First-principles data

α-cristobalite SiO2(101) at a single-silanol coverage of 4.9 groups/nm², etch step (*O)HfF3 + HF(g) + H2O(g) → *OH + HfF4(g) + H2O(g) (HF breaking the last Hf-O back bond, with H2O as the proton's relay; once the site has reacted with 2 HF; Hf in place of the reacting Si atom; the site also has a dative bond to *OH), 1.63 nm² supercell by r²SCAN+rVV10 (remark: the reference surface relaxed to a lower form) -> length of the new O-H bond in the product 0.97 Å
Ge(100)-(2×1), with one H on each dimer atom, reaction Ge-H* + SiH3Cl → Ge-SiH2Cl* + H2, 1.28 nm² cell, gas at 10 Pa by transition-state theory on rev-vdW-DF2//r²SCAN+rVV10 (remark: this method missed its lab check on sticking probabilities; with estimated vibrations) -> log10 of the net rate per site in s⁻¹, ignoring competing reactions (150 °C) -18.2, log10 of the net rate per site in s⁻¹, ignoring competing reactions (250 °C) -14.5, log10 of the net rate per site in s⁻¹, ignoring competing reactions (350 °C) -12.0, log10 of the net rate per site in s⁻¹, ignoring competing reactions (450 °C) -10.1
bare WC(0001), ending in W, reaction MoCl5 → MoCl4* + Cl* at a full inhibitor layer of aniline (bound by aniline → C6H6N* + ½ H2; 3.4 per nm²), less one molecule per cell,, surface cell area 0.88 nm², p = 10 Pa by transition-state theory on r²SCAN+rVV10 (remark: not checked against measurements; from a constrained structure, not a true saddle; the product can fall back, so it assumes a further step that takes 1 s; the true top may be higher; with estimated vibrations) -> log10 of the net rate per site in s⁻¹, ignoring competing reactions (250 °C) -2.8, log10 of the net rate per site in s⁻¹, ignoring competing reactions (400 °C) -2.2, log10 of the net rate per site in s⁻¹, ignoring competing reactions (550 °C) -1.8
Ba1 Cu2 P4 [Fddd], structure optimized with r2SCAN, axes chosen so that c > b > a by r²SCAN + SOC -> ballistic conductance per area (across the (001) plane) 0.0738 ×10¹⁵ S/m², ballistic conductance per area (across the (100) plane) 0.0705 ×10¹⁵ S/m², ballistic conductance per area (across the (010) plane) 0.0772 ×10¹⁵ S/m², ballistic conductance per area (across the (110) plane) 0.0762 ×10¹⁵ S/m², ballistic conductance per area (across the (101) plane) 0.0716 ×10¹⁵ S/m², ballistic conductance per area (across the (011) plane) 0.0797 ×10¹⁵ S/m²
aluminum adatom on the (321) surface of molybdenum by rev-vdW-DF2 -> shortest bond from adsorbate Al to surface Mo 2.61 Å
bixbyite In2O3 [Ia-3], Li on In's site, on the In site with 6 O neighbours at a mean 2.19 Å, net spin 1 μB at charge -1 and 0 μB at charge -2 by r2SCAN (remark: one charge is never the lowest (negative U); from an extrapolated curve; such values missed their lab check) -> relaxation energy (charge -1, from the geometry of charge -2) 0.44 eV, Huang Rhys factor (charge -1, from the geometry of charge -2) 13
N-covered Ni(100) at a coverage of 12.5 N atoms/nm², starting from the clean surface, reaction 1/2 N2(g) → N(surface), surface unit cell of 0.96 nm² by r²SCAN+rVV10 (remark: this method missed its lab check; a lower structure may exist; a rebuilt layer, which a real surface needn't reach; its electronic state is in doubt; the slab may be too thin) -> mean reaction energy (from zero up to this coverage) -0.52 eV, mean reaction energy (from 8.3 per nm² up to this coverage) 0.49 eV
gas-phase dissociative electron attachment e⁻ + NEt3 → CH3CH2N(CH2)CH2CH3 + CH3⁻, parent molecule: triethylamine by ωB97M-V//ωB97X-D3(BJ) (remark: not checked against measurements) -> thermochemical threshold energy at 0 K 3.30 eV
Hf-terminated CuAl2-type Hf2Si(110) with a flat, clean surface, cut with its top layer 0.87 Å above the next (Si) layer, primitive surface cell by LAK + Boltzmann transport (remark: the same calculation in r2SCAN missed its lab check on pure metals) -> diffuseness 1 - p of electron scattering (share of drift momentum lost, 0 if specular) 0.270, added resistivity times thickness per surface of a thick film (averaged over current directions) 9.21 μΩ cm nm, added resistivity times thickness per surface of a thick film (current along [001]) 5.61 μΩ cm nm, added resistivity times thickness per surface of a thick film (current along [1-10]) 12.88 μΩ cm nm, diffuseness 1 - p of electron scattering (share of drift momentum lost, 0 if specular) (before relaxation) 0.241, added resistivity times thickness per surface of a thick film (if it were fully diffuse) 34.17 μΩ cm nm
ring opening of Si(OH)2O(SiH2O)2 (a cluster model for strained SiO2) by HF in water at the Si–O bond of Si(OH)2-O, 3 extra explicit H2O, [etchant] = 1 M, associative pathway by B3LYP-D4/C-PCM (remark: this method missed its lab check) -> Gibbs energy rise at 25 °C (between the two points that set ωB97M-V's barrier) 54.2 kJ/mol
Ge2 Lu1 Ni2 [I4/mmm] by r2SCAN (remark: not checked against measurements) -> product ρλ of resistivity and mean free path (constant mean free path, along a) 12.2 ×10⁻¹⁶ Ω m², product ρλ of resistivity and mean free path (constant mean free path, along c) 8.52 ×10⁻¹⁶ Ω m², product ρλ of resistivity and mean free path (constant mean free path, averaged over directions) 10.7 ×10⁻¹⁶ Ω m²
Y atom inserted into amorphous TiN, starting positions at the largest voids, after relaxation, mean over sites by r2SCAN (remark: not checked against measurements; a learned potential made the glass; the glass settled further at some sites) -> solution energy (against bulk Y) -1.06 eV
free-standing (111) slab of polar orthorhombic (Pca21) HfO2 with 4 cation layers, polarized along c, with F⁻ adsorbates on the positive surface and fluorine substituted for oxygen on the negative, each at a coverage of 1 per 45 Å² by r²SCAN+rVV10 (remark: not checked against measurements) -> mean bond length of F bound to 2 cations (at the polarization's negative face) 2.16 Å, mean Bader charge of F bound to 2 cations (at the polarization's negative face) -0.78 e, mean bond length of O bound to 2 cations (at the polarization's negative face) 1.99 Å, mean Bader charge of O bound to 2 cations (at the polarization's negative face) -1.27 e, mean bond length of O bound to 3 cations (at the polarization's negative face) 2.14 Å, mean Bader charge of O bound to 3 cations (at the polarization's negative face) -1.33 e
MgAl2O4 with an amorphous structure, reaction Al-O + H2O → Al-OH + H-O of one molecule with one Al-O bond, at one 1.84 Å bond picked for a low transition state, with the attacked Al bonded to 5 O, and the leaving O to 2 Al and 1 Mg at angles of 94° and 141° to the bond, at the transition state by r²SCAN+rVV10 (remark: a learned potential made the glass; other bonds change too; leaves out any barrier to the bond's final parting) -> imaginary wavenumber with the rest of the glass held still 475 cm-1, distance from the attacked Al to the leaving O 2.01 Å, distance from the attacked Al to the molecule's O 1.99 Å, distance from the molecule's O to the transferred H 1.15 Å, distance from the leaving O to the transferred H 1.30 Å
V_O in amorphous In-Zn-O (In:Zn = 1:1 at. ratio), averaged over sites by HISS (remark: a learned potential made the glass; not checked against measurements; only 8 of 28 sites gave a value; in r2SCAN it would probably ionise first at most sites; a larger cell would probably lower r2SCAN's barrier at most sites) -> lowest single-hop barrier (charge 0, the vacancy moves) 2.12 eV
Ni1 Si2 [Fm-3m], isolated [110] nanowire with a diameter of 1.34 nm, made, modeled as a periodic Ni14Si27 cell of 41 atoms by RPBE on rescaled r²SCAN geometries (remark: not checked against measurements) -> excess energy over the bulk crystal (0 K, surplus atoms referred to Ni metal) 0.281 eV/atom, excess energy per nominal surface area (0 K, surplus atoms referred to Ni metal) 1.12 J/m²
InCl(NH2) + Cl⁺ + 2e⁻ channel in the electron ionization of gas-phase InCl2(NH2) by B2GP-PLYP-D3(BJ)//ωB97X-D3(BJ) (remark: not checked against measurements) -> thermochemical threshold energy at 0 K 16.67 eV
perovskite (SrTiO3)_8 containing 2 Sr-site La and 2 Ti-site Ga, unstressed Cm phase, single quasi-random configuration, pseudocubic frame with a ≤ b ≤ c by PBEsol (remark: not checked against measurements; functionals disagree on whether it's polar; the cell is polar, so this may be a frozen ferroelectric's response; omits the quantum motion that keeps real SrTiO3 non-polar; includes local shifts around the defects) -> ionic polarization from formal charges 4.1 μC/cm²
H atom transfer from adsorbed CH2C(CH2)NH2 to the Al-terminated θ-CuAl2(001) surface, leaving CH2C(CH2)NH* by rev-vdW-DF2 (remark: not checked against measurements; the surface itself rearranges) -> reaction energy (each species adsorbed separately) -0.60 eV
charge-compensated Ga-doped tetragonal Hf0.5Zr0.5O2 (P42/nmc) with Ga on 6.25% of cation sites and vacancies on 1.56% of O sites, polar-phase (001) in-plane lattice, ε∥ = -3%, this phase in its lowest-energy epitaxial orientation, single quasirandom Hf15Zr15Ga2O63 supercell by r²SCAN+rVV10 (remark: this method missed its lab check) -> energy relative to the polar Pca21 film -20.8 meV per formula unit
Ga1 In1 O4 Zn1 [R3m], beryllium on the indium site, 1×10²⁰ cm⁻³ of off-center beryllium in the -1 charge state, ordered host model, no scattering by free electrons or holes by PBEsol (partly with r²SCAN force constants) + T-matrix and Boltzmann transport (remark: the same calculation in r2SCAN missed its lab check on dopants that give free carriers; the defect's scattering is probably a little low; the real, disordered material conducts heat much less well) -> lattice thermal conductivity at 300 K (perpendicular to c) 20.3 W/(m K), lattice thermal conductivity at 300 K (along c) 16.4 W/(m K)
bare W(110) surface, reaction Ru(tmm)(CO)3 → Ru(tmm)(CO)3* (between the inhibitors; Ru(tmm)(CO)3 = tricarbonyl(trimethylenemethane)ruthenium) at a full inhibitor layer of ethanol (bound by EtOH → C2H5O* + ½ H2; 6.7 per nm²), less one molecule per cell,, 1.48 nm² surface unit cell by r²SCAN+rVV10 (remark: not checked against measurements; a structure isn't fully relaxed; the inhibitors move aside, over an unknown barrier; the reference layer relaxed to a lower form; the top may be a constrained point on the way into the layer) -> transition-state energy (relative to the separated reactants) 0.84 eV, activation barrier (from the adsorbed state) 1.26 eV
the reaction cyclo[C(CHC)CCHCHCH]* + O* → cyclo[C(CHC)CCCHCH]* + OH* on Ru(0001) by harmonic transition-state theory on RPBE//rev-vdW-DF2 -> log10 of the forward rate constant in s⁻¹ (200 °C, per site at unit coverages) -3.9, log10 of the forward rate constant in s⁻¹ (300 °C, per site at unit coverages) -1.0, log10 of the forward rate constant in s⁻¹ (400 °C, per site at unit coverages) 1.1, log10 of the backward rate constant in s⁻¹ (300 °C, per site at unit coverages) 5.4
the gas-phase reaction PH2(NMe2) → PH2 + NMe2 by a collision-limit estimate on ωB97M-V//PBE0-D3(BJ) (remark: not checked against measurements) -> log10 of an upper bound on the high-pressure rate constant in s⁻¹ (200 °C) -12.2, log10 of an upper bound on the high-pressure rate constant in s⁻¹ (300 °C) -6.8, log10 of an upper bound on the high-pressure rate constant in s⁻¹ (400 °C) -3.1